First-principles data

## clean α-Al2O3(0001) surface with an adsorbed Pt_6 cluster, lowest-energy 3D or upright configuration
r2SCAN+rVV10 results
shortest Pt-Pt distance in the cluster: 2.46 Å
shortest distance to a surface O atom: 2.11 Å
sum of the Bader charges of the cluster atoms: -0.79 e
μ_spin(cluster), Hirshfeld: 1.7 μB
adhesion energy of the cluster to the support, without cluster relaxation energy (positive = attractive): 8.28 eV

## clean Ta-terminated θ-TaN(0001) surface with an adsorbed Pt_4 cluster, lowest-energy 3D or upright configuration
DFT (PBEsol) results
shortest Pt-Pt distance in the cluster: 2.58 Å
shortest distance to a surface Ta atom: 2.56 Å
sum of the Bader charges of the cluster atoms: -2.68 e
μ_spin(cluster), Hirshfeld: 0.0 μB
adhesion energy of the cluster to the support, without cluster relaxation energy (positive = attractive): 17.76 eV